Simulation summary

Formula & Space group & Case & Method & Re(ñ) of the film at 329 nm & Imaginary refractive index k of the film at 329 nm \\
\hline
Sc2IrO6 & P321 & gap: HSE06, wavelength: 329, period: 90, width: 27, height: 135 & r2SCAN with the gap of HSE06, with independent particles & 2.51 & 1.24 \\